Within HSE06, a tantalum–hydrogen defect pair (Ta_Zr–H_i) in monoclinic zirconia in P21/c, No. 14 (charge +1, spin 1/2, about C1 symmetry, nucleus: Zr with 7 O at 2.05 to 2.25 Å, 3.4 Å from the atom with the most spin) (remark: hardly checked against measurements for such a metal; this charge is never the stable one; the isotropic part lacks core polarization) is found to have an axial hyperfine parameter b of ⁹¹Zr (defined by A∥ = a + 2b) of 0.56 MHz.
Within PBEsol on HSE06 geometries, a nitrogen–tantalum defect pair (NO–TaHf) in HZO (HfZrO4) in Pc, No. 7 (polar orthorhombic phase, Hf and Zr in alternate (001) planes, charge -1, spin 1/2, on the O site with 2 Hf and 2 Zr at a mean 2.19 Å, about C1 symmetry, nucleus: Zr with 6 O at 2.07 to 2.28 Å and 1 N at 2.09 Å, 3.42 Å from the atom with the most spin) (remark: hardly checked against measurements for such a metal; the isotropic part lacks core polarization) is found to have an axial hyperfine parameter b of ⁹¹Zr (defined by A∥ = a + 2b) of 0.58 MHz.